First-principles data

* Hf2CN4 (P-3m1, trigonal): r²SCANh calculated lowest direct bandgap 3.78 eV, calculated electronic band gap E_g with SOC included 3.46 eV, density ρ 8.23 g/cm^3, E_compound − E_competing phases -38 meV/atom